Simulation summary

With r2SCAN meta-GGA, we obtain for Ta3Nb3V2N8 in P3m1 (-2% uniaxial strain along [11-20]) a lattice constant c of 22.63 Å, a density of 10.54 g/cm³, a mean distance to the nearest neighbour of 2.165 Å, a shortest distance from Nb to its first shell of neighbours of 2.200 Å, a longest distance from Nb to its first shell of neighbours of 2.230 Å and a mean transverse strain of 0.403 %.
With DFT (PBEsol), we obtain for Be2TaVC2 in P-6m2 (-0.75% biaxial strain in the (10-10) plane) a lattice constant c of 6.215 Å, a density of 8.952 g/cm³, a mean distance to the nearest neighbour of 1.956 Å, a shortest distance from V to its first shell of neighbours of 2.275 Å, a longest distance from V to its first shell of neighbours of 2.371 Å and a strain normal to the (10-10) plane of 0.497 %.
With DFT (PBE), we obtain for ZrNbC2 in R-3m (remark: doubtful) a lattice constant c of 15.92 Å.
Calculations on Hg6SeS2Te3 in P31m (-2.25% biaxial strain in the (10-10) plane) with DFT (PBEsol) yield a lattice constant c of 7.074 Å, a density of 8.016 g/cm³, a mean distance to the nearest neighbour of 2.614 Å, a shortest distance from Te to its first shell of neighbours of 2.744 Å, a longest distance from Te to its first shell of neighbours of 2.798 Å and a strain normal to the (10-10) plane of 2.764 %.